{"compound": "BaTl2O2", "space_group": "No. 166", "method": "r²SCAN", "G [GPa]": 11, "Young's modulus (Y) [GPa]": 30}
{"compound": "CoTeO4", "space_group": "No. 14", "method": "r²SCAN", "G [GPa]": 89, "Young's modulus (Y) [GPa]": 226}
{"compound": "CsMgH3", "space_group": "Pmmn", "method": "r²SCAN", "G [GPa]": 16, "Young's modulus (Y) [GPa]": 39}
{"compound": "inverse Heusler AlCoFe2", "method": "r²SCAN", "G [GPa]": 63, "Young's modulus (Y) [GPa]": 168}
{"compound": "InTi2", "space_group": "No. 164", "method": "r²SCAN", "G [GPa]": 54, "Young's modulus (Y) [GPa]": 139}
{"compound": "NiMn2NbAs2", "space_group": "No. 26", "method": "r²SCAN", "G [GPa]": 47, "Young's modulus (Y) [GPa]": 127}
{"compound": "TiMg4N4", "space_group": "No. 2", "method": "r²SCAN", "G [GPa]": 76, "Young's modulus (Y) [GPa]": 190}
{"compound": "FeAl", "space_group": "P4/mmm", "observed": "FeAl (B2, Pm-3m): Young's modulus = 261 GPa", "method": "r²SCAN", "G [GPa]": 58, "Young's modulus (Y) [GPa]": 148}
{"compound": "alpha-Al", "observed": "shear modulus = 25 GPa (fcc, 298 K), Young's modulus = 69 GPa (wire)", "method": "r²SCAN", "G [GPa]": 43, "Young's modulus (Y) [GPa]": 113}
{"compound": "Y4Ca3O9", "space_group": "No. 155", "method": "r2SCAN+rVV10", "G [GPa]": 51, "Young's modulus (Y) [GPa]": 136}
{"compound": "zinc-blende ZnS", "observed": "shear modulus = 31.5 GPa (sphalerite, 298 K), Young's modulus = 74 GPa (polycrystal, standard CVD)", "method": "r2SCAN+rVV10", "G [GPa]": 35, "Young's modulus (Y) [GPa]": 93}
{"compound": "Al9Fe3Y", "space_group": "No. 12", "method": "r²SCAN", "G [GPa]": 85, "Young's modulus (Y) [GPa]": 203}